First-principles data

With r2SCAN+U+rVV10, we obtain for As12H14Mn13O38 (P-1) (remark: the magnetic order is undecided) a net magnetic moment μ of 0.1 μB per atom.
With r2SCAN+rVV10, we obtain for Ni2TaTe3 (P21/m) a net magnetic moment μ of 0.0 μB per atom.
With HSE06+D3, we obtain for O5Pb2U (Immm) a net magnetic moment μ of 0.0 μB per atom.
Calculations on O7Rb2Si3 (R-3m) with r2SCAN meta-GGA yield a net magnetic moment μ of 0.0 μB per atom.